Q: What does GGA-PBE give for wurtzite ZnSe [P63mc] (+1% biaxial strain in the (0001) plane)?
A: The energy relative to the unstrained cell is 1.358 meV/atom and the mean in-plane stress, positive in tension is 1.152 GPa.

Task: estimate the MACE-MPA-0+D3(BJ) (machine-learned potential) result for cubic Ag2O (ε_biax = +1.6% in the (110) plane).
Answer: energy relative to the unstrained cell -0.019 meV/atom and mean in-plane stress, positive in tension 0.000 GPa

Task: estimate the MACE-MPA-0 (machine-learned potential) result for ordered In0.5Al0.5Sb [Cm] (+2% [010] uniaxial strain, lateral dimensions fixed).
Answer: energy relative to the unstrained cell 2.266 meV/atom and uniaxial stress, positive in tension 1.344 GPa

Task: estimate the MACE-MPA-0 (machine-learned potential) result for Ta3Ru2Rh2Co5 [Pmm2] (+3% biaxial strain in (001), no Poisson relaxation).
Answer: energy relative to the unstrained cell 37.65 meV/atom and mean in-plane stress, positive in tension 13.78 GPa

Task: estimate the PET-OMat-S (machine-learned potential) result for SnWO5 [Pmn21] (+1.5% uniaxial strain along [100]) (remark: doubtful).
Answer: energy relative to the unstrained cell 2.241 meV/atom and uniaxial stress, positive in tension 3.285 GPa

Task: estimate the GGA-PBEsol result for GeSiN2O [Cm] (-1% biaxial strain in the (001) plane).
Answer: energy relative to the unstrained cell 2.408 meV/atom and mean in-plane stress, positive in tension -2.717 GPa

Q: What does PET-OMat-S (machine-learned potential) give for phenacite-type Ge3N4 (+2.4% biaxial strain in (0001), no Poisson relaxation)?
A: The energy relative to the unstrained cell is 18.30 meV/atom and the mean in-plane stress, positive in tension is 9.147 GPa.

Q: What does PET-OMAD-S (machine-learned potential) give for PbCdTe2 [R-3m] (ε_biax = -0.5% in the (11-20) plane)?
A: The energy relative to the unstrained cell is 0.358 meV/atom and the mean in-plane stress, positive in tension is -0.365 GPa.

Task: estimate the PET-OMAD-S+D3(BJ) (machine-learned potential) result for ordered In0.5Al0.5P0.5As0.5 [R3m] (ε_biax = -2% in the (0001) plane).
Answer: energy relative to the unstrained cell 8.098 meV/atom and mean in-plane stress, positive in tension -2.895 GPa

Task: estimate the vdW-DF2 result for shandite (Ni3Pb2S2) (ε_biax = -2% in the (0001) plane).
Answer: energy relative to the unstrained cell 4.466 meV/atom and mean in-plane stress, positive in tension -1.448 GPa

Task: estimate the PET-OMat-S (machine-learned potential) result for CoSn2 [I4/mcm] (ε_biax = +1.5% in the (001) plane).
Answer: energy relative to the unstrained cell 5.017 meV/atom and mean in-plane stress, positive in tension 2.807 GPa

Task: estimate the Stillinger-Weber (force field) result for CdZn4S5 [P3m1] (-1% biaxial strain in the (0001) plane).
Answer: energy relative to the unstrained cell 1.507 meV/atom and mean in-plane stress, positive in tension -1.135 GPa

Task: estimate the GGA-PBEsol result for Si2N2O [Cmc21] (-3% biaxial strain in the (001) plane, other dimensions held).
Answer: energy relative to the unstrained cell 20.48 meV/atom and mean in-plane stress, positive in tension -8.595 GPa

Q: What does GGA-PBE give for ordered Ge0.5Si0.5S2 [I-4] (under uniaxial strain of +1.5% in the [001] direction)?
A: The energy relative to the unstrained cell is 0.360 meV/atom and the uniaxial stress, positive in tension is 0.311 GPa.

Q: What does GGA-PBEsol give for HfZrTi2O8 [Pm] (+3% shear strain between [001] and [010])?
A: The energy relative to the unstrained cell is 1.970 meV/atom and the shear stress is 1.112 GPa.

Task: estimate the CHGNet 0.3.0 (machine-learned potential) result for Be2C [Fm-3m] (+3% uniaxial strain along [110]).
Answer: energy relative to the unstrained cell 1.272 meV/atom and uniaxial stress, positive in tension 2.616 GPa

Q: What does MACE-MPA-0+D3(BJ) (machine-learned potential) give for Na2Si2O5 [P4/mmm] (ε_biax = +0.5% in the (100) plane)?
A: The energy relative to the unstrained cell is 0.137 meV/atom and the mean in-plane stress, positive in tension is 0.419 GPa.

Q: What does PET-OMAD-S (machine-learned potential) give for TaNb3P4 [C2] (-2% uniaxial strain along [100])?
A: The energy relative to the unstrained cell is 6.772 meV/atom and the uniaxial stress, positive in tension is -6.997 GPa.

Q: What does GGA-PBE give for NiCu [I41/amd] (+2.25% biaxial strain in (001), no Poisson relaxation) (remark: doubtful)?
A: The energy relative to the unstrained cell is 9.673 meV/atom and the mean in-plane stress, positive in tension is 7.345 GPa.

Task: estimate the MACE-MPA-0 (machine-learned potential) result for BaMnSb2 [I4/mmm] (ε_biax = +1% in the (001) plane).
Answer: energy relative to the unstrained cell 1.161 meV/atom and mean in-plane stress, positive in tension 0.589 GPa

Q: What does PET-MAD-S 1.6 (machine-learned potential) give for ordered Ba0.5Ca0.5TiO3 [Amm2] (ε_biax = -0.5% in the (001) plane)?
A: The energy relative to the unstrained cell is 0.672 meV/atom and the mean in-plane stress, positive in tension is -1.779 GPa.

Q: What does SevenNet-l3i5 (machine-learned potential) give for Ba4SbNbS8 [C2/m] (-2.4% uniaxial strain along [010])?
A: The energy relative to the unstrained cell is 3.426 meV/atom and the uniaxial stress, positive in tension is -1.723 GPa.

Q: What does GGA-PBE give for CdHgTe2 [P3m1] (+5.4% shear strain between [11-20] and [1-100])?
A: The energy relative to the unstrained cell is 3.783 meV/atom and the shear stress is 0.635 GPa.

Q: What does MACE-MPA-0 (machine-learned potential) give for m-ZrO2 (+1.6% biaxial strain in (010), no Poisson relaxation)?
A: The energy relative to the unstrained cell is 7.750 meV/atom and the mean in-plane stress, positive in tension is 6.143 GPa.

Q: What does GGA-PBEsol give for ordered Hf0.25Zr0.25Ti0.5Si [Pm] (+3% [010] uniaxial strain, lateral dimensions fixed)?
A: The energy relative to the unstrained cell is 10.93 meV/atom and the uniaxial stress, positive in tension is 7.384 GPa.

Task: estimate the PET-MAD-S 1.6+D3(BJ) (machine-learned potential) result for BiSb3Se2Te4 [Cm] (under uniaxial strain of +2.25% in the [010] direction).
Answer: energy relative to the unstrained cell 2.209 meV/atom and uniaxial stress, positive in tension 0.987 GPa

Task: estimate the GFN1-xTB (tight binding) result for Sn2Ge5Si5 [P1] (shear strain of +1.5% between the [010] and [001] directions).
Answer: energy relative to the unstrained cell 0.426 meV/atom and shear stress 0.375 GPa

Task: estimate the PET-MAD-S 1.6+D3(BJ) (machine-learned potential) result for ordered NbAs0.75P0.25 [C2] (ε_biax = -0.8% in the (010) plane).
Answer: energy relative to the unstrained cell 2.148 meV/atom and mean in-plane stress, positive in tension -2.547 GPa

Q: What does Stillinger-Weber (force field) give for Zn5S2Se2Te [R3m] (+1.6% biaxial strain in the (10-10) plane)?
A: The energy relative to the unstrained cell is 4.964 meV/atom and the mean in-plane stress, positive in tension is 2.128 GPa.

Task: estimate the GGA-PBEsol result for ordered Ge0.5Si0.5O2 [I-4] (-3% biaxial strain in (001), no Poisson relaxation).
Answer: energy relative to the unstrained cell 5.377 meV/atom and mean in-plane stress, positive in tension -1.663 GPa

Q: What does PET-OMat-S (machine-learned potential) give for ordered Hf0.25Ti0.25Zr0.5S2 [C222] (ε_biax = +3% in the (100) plane)?
A: The energy relative to the unstrained cell is 7.914 meV/atom and the mean in-plane stress, positive in tension is 1.765 GPa.

Task: estimate the r²SCAN result for SrHfBi2Sb4 [P4/mmm] (+3% biaxial strain in the (001) plane, other dimensions held) (remark: doubtful: it includes the strain energy of another functional's geometry).
Answer: energy relative to the unstrained cell -7.690 meV/atom